When a C atom (in C3H9OSi; bonded to 3 H and O) of the adsorbed product of the step O-H* + SiMe3(OMe) → O-SiMe2(OMe)* + CH4 on a-SiO2 with OH coverage of 4.1 nm⁻² (coverage 0.69 per nm²) is calculated with r²SCAN ΔSCF on r²SCAN+rVV10 geometries (remark: its lab check passed, but had no case like this; one small patch, and a learned potential made the glass; the surface is metastable, as it has a lower form; the product may have lower forms), the C 1s XPS peak position on a binding-energy scale zeroed at the adsorbate-free surface's vacuum level and calibrated with one measured line is 292.20 eV.

When an O atom (bonded to 1 In, 1 Ga and 2 Zn at 1.86 to 2.32 Å) in amorphous In-Ga-Zn-O (In:Ga:Zn = 1:3:2) (defect-free, quenched sample 5) is calculated with HSE06 on r²SCAN geometries (remark: such values missed their lab check; a learned potential made the glass), the ¹⁷O QCC (C_Q) is -3.00 MHz.

We ran HSE06 hybrid DFT on H interstitial near the amorphous Al2O3/amorphous InGaZn4O7 interface (2.1 Å into the amorphous InGaZn4O7 from interface 2, bonded to 1 O at charge +1, bonded to 1 O at charge -1) (remark: one site in one model; one charge is only metastable; the glass itself may hold the carrier; includes a wider rearrangement of the stack; the H stays a proton, with its electrons on the stack's own atoms; not converged with the cell's size; its depth differs with its charge; this method missed its lab check) and found that its defect level (+1/-1) above E_V of a-InGaZn4O7 is 3.06 eV, its depth of the (+1/-1) defect level below the conduction band edge of amorphous InGaZn4O7 is -0.59 eV, its defect level (+1/-1) above E_V of a-Al2O3 is 3.22 eV and its depth of the (+1/-1) defect level below the conduction band edge of amorphous Al2O3 is 2.22 eV.

We ran r²SCAN-D4//ωB97X-D3(BJ) on gaseous Mo(PH3)⁻ (sextet, anion of: (phosphine)molybdenum) (remark: the ion is at best metastable) and found that its electronic energy of the octet relative to the sextet is 0.19 eV.

We ran r²SCAN+rVV10//rev-vdW-DF2 on CH2CHCO adsorbed on Ru(0001) (remark: the same calculation in rev-vdW-DF2 missed its lab check; some starts fell apart, so it may be short-lived) and found that its reaction energy to form it from the gases CH4, H2O and H2 is 2.61 eV.

When a Si dangling bond (backed by three O) near the interface of SiO2 on the polar faces of 4H-SiC (4.6 Å into the amorphous SiO2 from interface 1, the Si face, (0001), of 4H-SiC against SiO2) is calculated with HSE06 hybrid DFT (remark: one site in one model; this method missed its lab check; includes rebonding), the total mass-weighted displacement, +1/0 is 6.7 amu^½ Å.

We ran HSE06 on r²SCAN geometries on an In atom (bonded to 5 O; 2.63 Å from the defect) at an O vacancy (charge +2; the missing O was bonded to 2 In and 1 Ga; nearest metals Ga at 1.9 Å, In at 2.4 Å, In at 2.6 Å, Ga at 3.5 Å and Ga at 3.5 Å) in amorphous InGaZnO4 (cooled at 270 K/ps) (remark: such values missed their lab check, which had only other elements; a learned potential made the glass) and found that its QCC C_Q for In-115 is 195 MHz.

When the O atom (of those within 4 Å) whose 1s level changes most at an O vacancy (charge +2) in amorphous indium-gallium oxide (1:2 In:Ga) is calculated with r²SCAN ΔSCF (remark: not checked against measurements; a learned potential made the glass; without the cell's charged background, about 0.2 eV higher per unit of positive charge; some sites include a lasting rearrangement of the glass), the ΔE_B(O 1s) relative to the O average in the defect-free film (mean of 8 sites) is 0.47 eV, the O 1s binding energy minus its mean over O atoms in the defect-free film, lowest of 8 sites is -0.50 eV, the O 1s binding energy minus its mean over O atoms in the defect-free film, highest of 8 sites is 1.10 eV, the average O 1s BE shift for the 3 sites with 2 In and 2 Ga nearest neighbors (vs. the O mean in the defect-free film) is 0.47 eV and the average O 1s BE shift for the 3 sites with 1 In and 2 Ga nearest neighbors (vs. the O mean in the defect-free film) is 0.58 eV.

We ran r²SCAN-D4//rev-vdW-DF2 on MoOF4(s) → MoOF4(g) (chain structure, space group P21/c, 8 formula units per primitive cell) (remark: the same calculation in rev-vdW-DF2 missed its lab check on differences between like compounds) and found that its ΔE_sub (static, no vibrations) is 72.9 kJ/mol, its ΔH_subl at T = 298 K is 68.1 kJ/mol and its DFT-D4 dispersion term in the electronic sublimation energy is 20.5 kJ/mol.

When the gas-phase reaction GeH2Cl2 → GeH2Cl + Cl is calculated with ωB97M-V//PBE0-D3(BJ), the bond strength as the dissociation enthalpy at T = 298 K is 396.5 kJ/mol, the reaction Gibbs free energy at 298 K and 1 bar is 355 kJ/mol, the reaction Gibbs free energy at 500 K and 1 bar is 326 kJ/mol and the reaction Gibbs free energy at 700 K and 1 bar is 298 kJ/mol.

When Be on Al's site in wurtzite AlN (space group P63mc) (charge -1, no free-carrier scattering, 1e20 defects/cm³, averaged over directions) is calculated with HSE06 (partly with r²SCAN force constants) + T-matrix and Boltzmann transport (remark: the same calculation in r2SCAN missed its lab check on dopants that give free carriers; the defect's scattering is probably a little low), the κ_lat at 300 K with the defect modeled as a pure force-constant perturbation is 251 W/m-K.

We ran r²SCAN+rVV10 on a polar Pca2_1 Hf0.5Zr0.5O2(001) slab between the (110) faces of two molybdenum electrodes shorted together (8 cation planes thick, ordered alloy, bcc Mo strained to fit the film, abrupt single-domain model, polarization counted from cubic fluorite, with 1/2 O removed for each outermost cation at its top interface) (remark: not checked against measurements; such voltages were far off in lab checks, mostly with the wrong sign) and found that its built-in voltage V_bi (top minus bottom electron barrier, D = 0) is -0.31 V.

We ran HSE06 ΔSCF on the mean line of the regular Ga atoms inside the GaN in a stack of pseudomorphic Al0.5Ga0.5N on GaN(0001) (remark: one small model of the interface; the alloy is an ordered stand-in) and found that its Ga 2p core-electron binding energy shift (ΔCEBE) from gas-phase GaCl3 (vacuum-level reference) to the solid (GaN VBM reference) is -11.12 eV.

When randomly placed O atoms on N sites in titanium nitride TiN (space group Fm-3m) (2.9 per 100 lattice sites, or 6% of the N sites) is calculated with r²SCAN on PBEsol geometries, the DOS at E_F is 0.38 states/(eV atom).

We ran scalar-relativistic PBE0 on an isolated pair of neutral Sb and Hg atoms (lowest electronic state found, relative to the separate atoms) (remark: not checked against measurements) and found that its interatomic potential energy U(r) at r = 2.6 Å is 0.225 eV, its interatomic potential energy U(r) at r = 2.8 Å is -0.011 eV and its interatomic potential energy U(r) at r = 3 Å is -0.086 eV.

When one impact of a neutral 15 eV He atom on clean W(100) (incident along the normal, on a line that passes 1.45 Å from W at the top and 1.35 Å from W 1.5 Å below the top, slab at 0 K, at the moment of the greatest force on the projectile) is calculated with r2SCAN meta-GGA (remark: not checked against measurements; one trajectory, not a mean), the potential energy with respect to the substrate at rest and the projectile at infinite separation is 12.84 eV.

We ran r2SCAN meta-GGA on a Zn atom (bonded to 4 O; 3.43 Å from the defect) at an O vacancy holding two H (charge +2; as one H on metal and a hydroxyl; the missing O was bonded to 2 In, 1 Ga and 1 Zn; nearest metals Ga at 1.9 Å, Zn at 2.4 Å, In at 2.7 Å, In at 3.0 Å and In at 3.7 Å) in amorphous In-Ga-Zn-O (In:Ga:Zn = 3:2:1) (remark: such values missed their lab check; a learned potential made the glass) and found that its ⁶⁷Zn C_Q is 33.6 MHz and its EFG tensor asymmetry is 0.60.

We ran rev-vdW-DF2 on CH3CH(CH3)NH2 adsorbed on Si-terminated CoSi2(111) (remark: this method missed its lab check on binding energies) and found that its Gibbs free energy change on adsorption (harmonic) at 200 °C and 10 Pa is 0.06 eV, its Gibbs free energy change on adsorption (harmonic) at 300 °C and 10 Pa is 0.31 eV and its Gibbs free energy change on adsorption (harmonic) at 400 °C and 10 Pa is 0.56 eV.

When Ni on Si's site in 4H-SiC (space group P63mc) (4H polytype, charge -2, spin 1, on the hexagonal site of Si, about C3v symmetry, nucleus: C with 4 Si at 1.87 to 1.91 Å, 4.74 Å from the atom with the most spin, mean of 3 alike) is calculated with HSE06 hybrid DFT, the isotropic HFCC for ¹³C is 0.66 MHz, the b(¹³C) (where A∥ = a + 2b) is 0.27 MHz, the ∫(ρ↑ − ρ↓) dV over the atom's Voronoi cell is 0.002 electrons and the integrated p spin density inside the atomic PAW sphere is 0.001 electrons.

When randomly placed Ru atoms on Si sites in ruthenium silicide RuSi (space group Pm-3m) (6.1 per 100 lattice sites, or 12% of the Si sites) is calculated with r²SCAN on PBEsol geometries, the DOS at E_F is 0.29 states/(eV atom).

We ran rev-vdW-DF2//r²SCAN+rVV10 on atomic Cl adsorbed on hydroxylated bixbyite Y2O3(111), with 3.1 bridging OH per nm² (coverage 0.52 per nm²) (remark: not checked against measurements; the gap nearly closes, so it's sensitive to the cell and method) and found that its adsorption energy (negative if bound) is -2.36 eV and its adsorption energy with respect to 1/2 Cl2(g) is -0.95 eV.

We ran HSE06+rVV10 on r²SCAN+rVV10 geometries on single In atom on unsupported 1H-phase WSe2 monolayer with one substitutional O at an upper-face Se site (where it lands from above, in a periodic sheet of 81 atoms) (remark: the spin state depends on the k-mesh) and found that its HOMO energy relative to the vacuum level on the atom's side is -3.58 eV and its LUMO energy relative to the vacuum level on the atom's side is -3.33 eV.

We ran r2SCAN meta-GGA on AlN (wurtzite), Ca content 4.17% and Hf content 4.17% of cation sites (stress-free, one quasi-random Al44Ca2Hf2N48 cell, uniform polarization reversal through the layered hexagonal structure) (remark: not checked against measurements) and found that its activation barrier for ferroelectric switching is 211.8 meV per formula unit, its energy of the switched state relative to the initial state, with the dopant sites unchanged is 6.6 meV per formula unit and its switched charge density along c divided by two (P_s) is 128.5 μC/cm².

We ran r²SCAN+rVV10//rev-vdW-DF2 on CF3 adsorbed on Mo(110) (remark: the same calculation in rev-vdW-DF2 missed its lab check) and found that its reaction energy to form it from the gases HF, CH4 and H2 is 1.81 eV.